DFT results

Calculations on an O vacancy (charge 0; 2.0 Å into the amorphous SiO2 from the interface; nearest its centre are Si at 1.4 Å, Si at 1.6 Å and O at 2.3 Å) in a stack of m-HfO2(001) on a-SiO2 with PBEsol on HSE06 geometries (remark: atoms' shifts narrowly missed their lab check; one small model of the interface) yield a defect-induced O 1s core-level binding energy shift (initial-state approximation, single atom at 2.6 Å from the defect centre, higher-valued of 2 groups there) of 0.14 eV, an initial-state ΔBE(O 1s) due to the defect (single atom, lower ΔBE of 2 site types 2.8 Å from defect center) of -0.20 eV, a defect-induced O 1s core-level binding energy shift (initial-state approximation, single atom at 2.8 Å from the defect centre, higher-valued of 2 groups there) of -0.10 eV, an initial-state Hf 4f binding energy shift due to the defect, for a single atom 3.2 Å from the defect centre of -0.05 eV, an initial-state O 1s binding energy shift due to the defect, for a single atom 3.3 Å from the defect centre of 0.08 eV and an initial-state O 1s binding energy shift due to the defect, for a single atom 3.4 Å from the defect centre of 0.04 eV.
Calculations on a Si dangling bond (backed by three O) with added F (charge 0; 2.6 Å into the amorphous SiO2 from the interface; nearest its centre are F at 0.8 Å, Si at 0.8 Å and O at 2.0 Å) in a stack of SiO2 film on the Si(001) substrate in model 4 with PBEsol on HSE06 geometries (remark: atoms' shifts narrowly missed their lab check; one small model of the interface) yield an initial-state O 1s binding energy shift due to the defect, for a single atom 4.2 Å from the defect centre of 0.06 eV, an initial-state Si 2p binding energy shift due to the defect, for a single atom 4.2 Å from the defect centre of -0.06 eV and an initial-state Si 2p binding energy shift due to the defect, for a single atom 4.4 Å from the defect centre of -0.05 eV.